HfZrO4 [Pc], Al on Zr's site next to a vacancy of O, an ordered alloy, in its lowest form at each charge | HSE06 (remark: not checked against measurements) | lowest principal value of the elastic dipole tensor for q = +1, E_F = E_VBM (positive = expansive) -7.5 eV | P_2 (principal elastic dipole components ordered P_1 ≤ P_2 ≤ P_3, positive = expansive), q = +1, E_F = E_VBM -0.4 eV | maximum principal elastic dipole, charge +1, E_F − E_VBM = 0 (positive for expansion) 6.1 eV